When an unsupported 6-cation-layer ZrO2 (101) slab cleaved from the tetragonal P42/nmc phase (3.6 × 3.6 × 5.2 Å cell setting, bare surfaces, 2 Zr replaced by Gd in the 2nd cation layer and 1 O removed from the slab per 45 Å² cell) is calculated with r²SCAN+rVV10 (remark: not checked against measurements), the dopant solution energy (bixbyite Gd2O3 consumed, monoclinic ZrO2 formed) is -0.594 eV per Gd and the dopant-induced shift in the vacuum-level step ΔE_vac (dopant side minus far side) is -1.07 eV. We ran PBEsol on r²SCAN+rVV10 geometries on a Pca2_1 Hf0.5Zr0.5O2 (001) slab in vacuum (6 cation layers) (polar axis c, Hf and Zr in alternate planes, 1×2 cell, with 2 × (OH⁻ added on the positive face and H⁺ added on the negative face), doped with 2 Gd for Hf and 1 O vacancy per 53 Å² cell, dopants in the outermost cation layer at the polarization's negative face) (remark: not checked against measurements) and found that its dopant solution energy (bixbyite Gd2O3 consumed, monoclinic HfO2 formed) is -0.433 eV per Gd. When a free-standing (001) film of 6 cation layers cut from monoclinic (P21/c) HfO2 (2×1 cell, bare, doped with 2 Gd for Hf and 1 O vacancy per 53 Å² cell, dopants in the outermost cation layer) is calculated with LDA on r²SCAN+rVV10 geometries (remark: not checked against measurements; includes a lasting rearrangement of the host), the dopant solution energy (bixbyite Gd2O3 consumed, monoclinic HfO2 formed) is -0.496 eV per Gd and the dopant-induced shift in the vacuum-level step ΔE_vac (dopant side minus far side) is -1.17 eV.